DFT (r2SCAN) predicts that F_O-V_O in monoclinic hafnium oxide (P2_1/c) (net charge +1, at one O lattice position having 4 Hf atoms 2.14 to 2.25 Å away and another having 3 Hf atoms 2.04 to 2.14 Å away) has a Bader charge of O (one atom 3.0 Å from the defect's centre) of -1.36 e, a Bader charge of O (one atom 3.1 Å from the defect's centre) of -1.29 e, a Bader charge of O (one atom 3.4 Å from the defect's centre) of -1.36 e, a Bader charge of O (one atom 3.5 Å from the defect's centre) of -1.37 e, a Bader charge of Hf (one atom 3.5 Å from the defect's centre) of 2.44 e and a Bader charge of O (one atom 3.6 Å from the defect's centre) of -1.34 e.

DFT (r2SCAN) gives Si_Hf-O_i in HZO (Pc) (polar orthorhombic phase, alternating Hf and Zr (001) layers, charge state -2, one O site coordinated by 2 Hf (2.04–2.13 Å) and 1 Zr (2.17 Å), the other by 2 Zr (2.03–2.16 Å) and 1 Hf (2.13 Å)) a Bader charge of O (one atom 4.0 Å from the defect's centre) of -1.28 e, a Bader charge of O (mean over 2 atoms 4.1 Å from the defect's centre) of -1.31 e, a Bader charge of Hf (one atom 4.6 Å from the defect's centre) of 2.65 e, a Bader charge of O (one atom 4.7 Å from the defect's centre) of -1.30 e and a Bader charge of Zr (one atom 5.0 Å from the defect's centre) of 2.65 e.

r2SCAN on r2SCAN+rVV10 geometries predicts that a surface O atom (bonded to H and Al, and to Si of the adsorbate; 0.2 Å below the adsorbate-free surface's top heavy atom) beside intact adsorbed SiH2Cl2 on OH-terminated amorphous Al2O3 (7.2 OH nm⁻²) (adsorbed at an areal density of 0.90/nm²) (remark: one small patch, and a learned potential made the glass; the surface is metastable, as it has a lower form; a bond of the surface opens) has a Bader charge of O (ground state) of -1.46 e and a Bader charge of O (with the core hole, counting its charge) of -0.91 e.

r2SCAN on r2SCAN+rVV10 geometries gives a surface O atom (bonded to Sn, and to Hf of the adsorbate; level with the adsorbate-free surface's top heavy atom) beside the adsorbed product of the step O-H* + HfCl4 → O-HfCl3* + HCl on hydroxylated rutile SnO2(110), with 4.7 terminal OH and 4.7 bridging OH per nm² (adsorbed at an areal density of 0.78/nm²) (remark: the product may have lower forms) a Bader charge of O (ground state) of -1.21 e and a Bader charge of O (with the core hole, counting its charge) of -0.74 e.

r2SCAN on r2SCAN+rVV10 geometries predicts that a surface O atom (bonded to Si, and to Mo of the adsorbate; 0.5 Å below the adsorbate-free surface's top heavy atom; one of 2 alike) beside the adsorbed product of the step O-H* + O-MoOCl3* → (O)2MoOCl2* + HCl (earlier: MoOCl4 binds at O-H and loses Cl as HCl) on OH-terminated amorphous SiO2 (4.1 OH nm⁻²) (adsorbed at an areal density of 0.69/nm²) (remark: one small patch, and a learned potential made the glass; the surface is metastable, as it has a lower form; the product may have lower forms) has a Bader charge of O (ground state) of -1.29 e, a Bader charge of O (with the core hole, counting its charge) of -0.80 e and a range of the initial-state O 1s shifts over the like atoms (highest less lowest) of 0.12 eV.

DFT (r2SCAN) gives S_O-H_i in β-gallium oxide (+1 charge state, on the oxygen site with 3 gallium neighbors between 1.84 and 1.94 Å) a Bader charge of O (one atom 1.8 Å from the defect's centre) of -1.30 e, a Bader charge of Ga (one atom 2.3 Å from the defect's centre) of 1.77 e, a Bader charge of Ga (mean over 2 atoms 2.5 Å from the defect's centre) of 1.90 e, a Bader charge of O (one atom 2.6 Å from the defect's centre) of -1.30 e, a Bader charge of O (mean over 2 atoms 2.7 Å from the defect's centre) of -1.31 e and a Bader charge of Ga (one atom 2.8 Å from the defect's centre) of 1.99 e.

r2SCAN on r2SCAN+rVV10 geometries predicts that an O atom (bonded to C and Si, and to Ga of the surface) of intact adsorbed Si(OEt)4 on bare amorphous InGaZnO4 (coverage 0.86 per nm²) (remark: one small patch, and a learned potential made the glass; at best metastable, as a reacted form is lower) has a Bader charge of O (ground state) of -1.28 e, a Bader charge of O (with the core hole, counting its charge) of -0.77 e and an adsorbate's gain of Bader electrons with the core hole (which overstates the charge transfer) of 0.22.

DFT (r2SCAN) gives O_N-O_N in disilicon dinitride oxide (Cmc2_1) (charge state -2) (remark: the vacancy's electrons may be shared out unevenly) a Bader charge of O (one atom 0.7 Å from the defect's centre) of -1.60 e, a Bader charge of Si (one atom 1.3 Å from the defect's centre) of 1.96 e, a Bader charge of Si (one atom 1.6 Å from the defect's centre) of 3.18 e, a Bader charge of O (one atom 1.9 Å from the defect's centre) of -1.62 e, a Bader charge of N (one atom 2.3 Å from the defect's centre) of -2.28 e and a Bader charge of O (one atom 2.3 Å from the defect's centre) of -1.64 e.